DFT results

P63/mmc NiSb(10-11) on I41/amd Mo2N(001)
functional: r2SCAN+rVV10
work of separation W_sep: 2.74 J/m^2
shortest interatomic distance across the interface: 1.96 angstrom
contact potential: 0.70 eV